PBEsol on HSE06 geometries gives Tl on Si's site in diamond cubic Si (space group Fd-3m) (charge 0, spin 1/2, about C3v symmetry) (remark: probably depends on the cell's size) a N↑ − N↓ summed over all Si atoms of 0.94 electrons and a N↑ − N↓ summed over all Tl atoms of 0.06 electrons.